Cl5 Cs6 F7 V2 (P4/mmm) by r²SCAN+U (remark: the magnetic order is undecided) => magnetization M 0.20 Bohr magnetons per atom
CaMgIrH5 (P4/nmm) by HSE06 => calculated E_g^dir 2.22 eV
Li4 O4 Zr1 (Cmcm) by HSE06 => calculated E_g^dir 6.34 eV
Be4 Mn1 Zn1 (F-43m) by PBE => ρ_calc 4.56 g/cm3, energy above the convex hull of competing phases 78 meV/atom, cohesive energy (E_coh) 3.37 eV atom⁻¹, DOS at the Fermi level 0.33 per eV per atom